Simulation summary

compound & functional & remark & work per unit area to separate the interface into two free surfaces [J m⁻²] \\
\hline
P41212 Ti5Si4(100) on P-3m1 La2O3(0001) & r2SCAN+rVV10 & this method failed a lab check: work of separation & 2.11 \\